DFT results

With r2SCAN+rVV10, we obtain for the ligand transfer F* + HCl → Cl* + HF, which hands Cl to a top Li atom (originally bonded to 5 F) on LiF (100) (1.18 nm² cell) a chlorine-lithium distance in the transition-state geometry, for the bond that forms of 2.50 Å, a hydrogen-fluorine distance in the transition-state geometry, for the bond that forms of 1.01 Å, a H-Cl separation at the saddle point (bond broken in the reaction) of 1.71 Å, a F–Li separation at the saddle point (shortest of 5 bonds broken in the reaction) of 1.90 Å, a F–Li separation at the saddle point (longest of 5 bonds broken in the reaction) of 4.11 Å and a lower bound on the imaginary-mode wavenumber of the transition state of 87 1/cm.